First-principles data

When a (11-20)-oriented surface of CdZn2Se3 (P3m1, no. 156) (8.3-Å-thick slab) is calculated with PBE+D3(BJ), the IP is 5.77 eV. When a (010)-oriented surface of BaNCSCl (P21/m, no. 11) (9.1-Å-thick slab) is calculated with PBEsol, the mean nearest-neighbour (NN) spacing is 1.951 angstrom, the height difference between the highest and lowest nuclei in the film is 7.571 angstrom and the minimum interatomic distance is 1.184 angstrom. We ran MACE-MPA-0 (machine-learned potential) on Cu2Al3 (R-3m, no. 166) and found that its cell volume per atom is 14.3 Å³/atom. We ran PBEsol on a substitutional Sb impurity at the Te site (SbTe) in Pb3Se2Te (P-3m1, no. 164) (in-plane biaxial strain of -1.5%, (0001) orientation (pseudocubic {111}), 1-in-4 substitution) and found that its cell length a is 4.324 angstrom, its c-axis lattice parameter is 10.91 angstrom, its average bond length at the dopant site (6 nearest neighbors) is 3.116 angstrom and its per-atom volume change ΔV/V0 is -0.463 %. We ran PBE on a (010)-oriented surface of BaAu2PbO4 (C2/m, no. 12) (9.5-Å-thick slab) and found that its surface energy per unit area is 0.29 J/m². When a two-dimensional (2D) nanosheet of CdCl2 (P-4m2, no. 115) (thickness of 2 layers) is calculated with r²SCAN+D3(BJ), the IP is 8.23 eV. When LiCoAs (P4/nmm, no. 129) is calculated with r²SCAN, the density of electronic states g(E) within roughly 0.4 eV on either side of the Fermi level is 0.617 states/eV per atom. We ran PBE+D3(BJ) on Se substituting for S (next to 3 Mo) in ZrMoS4 (P-6m2) (1 in 16) (remark: doubtful) and found that its density of electronic states g(E) within roughly 0.4 eV on either side of the Fermi level is 0.187 states/eV per atom.